r2SCANh gives Ca2RuGe2 (space group C2/m) a mean atomic volume of 21.6 Å^3/atom.

r2SCAN+rVV10 gives Tb$_{5}$BS$_{4}$ (space group I4/m) a mean atomic volume of 20.9 Å^3/atom.

DFT-r2SCAN gives Cd$_{2}$HgSr (space group Cmcm) a G-modulus of 19 GPa and a modulus of elasticity of 49 GPa.

DFT-r2SCAN predicts that Ag8Mg3Ga4RhF28 (space group P1) has a ρ$_{calc}$ of 5.33 g/cm3, a signed distance to the hull of all other phases (positive above) of 23 meV/atom and an atomization energy per atom of 3.96 eV per atom.

r2SCAN+D4 gives Bi$_{4}$Pt$_{3}$Te$_{2}$ (space group C2/m) a formation energy from the elements of -0.32 eV per atom.

DFT-r2SCAN gives SbAsSe$_{3}$ (space group P2$_{1}$/c) a ρ$_{calc}$ of 4.84 g/cm3, a signed distance to the hull of all other phases (positive above) of 13 meV/atom and an atomization energy per atom of 2.80 eV per atom.

DFT-r2SCAN predicts that MgNb2O6 (space group P42/mnm) has a ρ$_{calc}$ of 4.95 g/cm3, a signed distance to the hull of all other phases (positive above) of 36 meV/atom and an atomization energy per atom of 6.47 eV per atom. When MgNb2O6 (magnocolumbite, Pbcn) is measured, the density is 4.99 g/cm³.

DFT-r2SCAN predicts that a neutral vacant Co site (Va$_\text{Co}$) in Co$_{3}$Fe$_{2}$Ge (space group P$\bar{3}$m1) has a total magnetic moment change ΔM upon vacancy formation of -2.37 μB.

DFT-r2SCAN predicts that YB$_{6}$ (yttrium hexaboride) (space group Pm$\bar{3}$m) has a mean atomic volume of 9.8 Å^3/atom.

the study of adsorption in HSE06+D4 (starting from r2SCAN+rVV10's structures) gives the (100) face of hafnon (hafnium orthosilicate) a CO adsorption energy (HSE06+D4) of -0.55 eV.

DFT-r2SCAN predicts that SrWN3 (space group C2/c) has a net magnetic moment μ of 0.00 Bohr magnetons per atom.

DFT-r2SCAN predicts that interstitial H (H$_\text{i}$) in SnHg$_{2}$SiP$_{4}$ (space group I$\bar{4}$) has an excess volume of the cell with one added H atom over the pristine cell of 17.1 Å3 and a Δμ$_{tot}$ of the cell upon incorporation of a single H atom of 0.00 μB.